First-principles data

According to ωB97M-V/C-PCM//B3LYP-D4 with no outer waters, the reaction [RuO(O2)(OH)2(H2O)] + H2O2 ⇌ [RuO(HO2)(O2)(OH)(H2O)] + H2O in aqueous solution (ligand, in any protonation state: peroxide) (remark: not checked against measurements, and ωB97M-V/SMD's mean absolute error on binding constants is 8.1 log units; a ligand is largely a radical, so the oxidation state is only formal) has a logarithm of the equilibrium constant (log_10 K) at 25 °C of 4.2.